Simulation summary

formula & space group & functional & B$_0$ [GPa] \\
\hline
DyIr3Be2 & P6/mmm, No. 191 & DFT (r2SCAN) & 197 \\
trigonal HfNb$_2$CN$_2$ & P$\bar{3}$m1 & DFT (r2SCAN) & 278 \\
rhombohedral ordered Ge$_{0.5}$Si$_{0.5}$As & R3m & r²SCAN+D4 & 36 \\
BiAsO4 & I41/amd & DFT (r2SCAN) & 122 \\
orthorhombic cesium tin trichloride & Pna2$_1$ & r²SCAN+rVV10 & 15 \\
hexagonal NaTaSe$_2$ & P6$_3$/mmc & r²SCAN+rVV10 & 75 \\
trigonal GaGeSe & P$\bar{3}$m1 & r²SCAN+D4 & 36 \\
orthorhombic barium diselenide & C222$_1$ & r²SCAN+rVV10 & 35 \\
hexagonal LiAuGe & P6$_3$/mmc & DFT-PBEsol & 79 \\
cubic Hf$_2$ReCu & Fm$\bar{3}$m & DFT (r2SCAN) & 177 \\
orthorhombic InAsSe$_3$ & Pnma & r²SCAN+rVV10 & 25 \\
LaSb3Te7Se2 & R3m & DFT (r2SCAN) & 21 \\
rhombohedral InMoS$_2$ & R$\bar{3}$m & r²SCAN+rVV10 & 50 \\
orthorhombic Zn$_5$As$_2$S$_{10}$ & C222 & DFT (r2SCAN) & 43 \\
orthorhombic Li$_2$BeGeS$_4$ & C222$_1$ & DFT (r2SCAN) & 46 \\
monoclinic Sr$_3$PbHf$_4$Ge$_4$O$_{20}$ & C2 & DFT (r2SCAN) & 111 \\
rhombohedral PoS$_2$ & R$\bar{3}$m & r²SCAN+D4 & 29 \\
triclinic Cs$_2$AgNbTe$_4$ & P$\bar{1}$ & r²SCAN+rVV10 & 17 \\
orthorhombic KMgBr$_3$ & Pnma & r²SCAN+rVV10 & 24 \\
ZnSb2 & C2/c & DFT (r2SCAN) & 48 \\
Si3P4 & P21/m & DFT (r2SCAN) & 20 \\
La2Si2O7 & Pnma & DFT (r2SCAN) & 105 \\
tetragonal Cs$_2$AgGaBr$_4$Cl$_2$ & I4/mmm & r²SCAN+rVV10 & 30 \\
orthorhombic Zn$_3$GaSbTe$_3$ & Pmm2 & r²SCAN+rVV10 & 52 \\
antiperovskite Ti$_3$AlN & - & DFT (r2SCAN) & 174 \\
V2P2O7 & P21/c & r²SCAN+U & 120 \\
tetragonal FePdSe & P4/nmm & DFT (r2SCAN) & 26 \\
Mg4HgCd4S9 & P3m1 & DFT (r2SCAN) & 60 \\
monoclinic V$_3$S$_5$ & C2/m & DFT (r2SCAN) & 41 \\
tetragonal magnesium orthostannate & P4$_1$22 & DFT (r2SCAN) & 147 \\
orthorhombic Rb$_2$In$_6$As$_4$Se & Fmm2 & r²SCAN+rVV10 & 39 \\
hexagonal RbYTe$_2$ & P6$_3$/mmc & DFT (r2SCAN) & 30 \\